r2SCAN run on glassy InGaZnO₄, O atom (neighbours Ga at 1.78 Å (which has 3 O), Ga at 1.89 Å (6 O), Zn at 1.95 Å (4 O); 3.06 Å from the defect) at an O vacancy (charge +1; the missing O was bonded to 2 Ga and 1 Zn; nearest metals Ga at 1.7 Å, Ga at 1.8 Å, Zn at 2.0 Å, In at 3.7 Å and Zn at 3.8 Å) (remark: a learned potential made the glass; this form is never the stable one in HSE06) finished: s-like net spin within the atom's PAW radius = 0.004 electrons, on-site p spin magnetisation within the PAW radius = 0.047 electrons